Computed values

DFT-r2SCAN gives ScRu$_5$Ga$_4$ (P4/mmm, no. 123) a nearest neighbours (Ru–Ga) of 2.58 Å and a nearest neighbours (Sc–Ru) of 2.74 Å.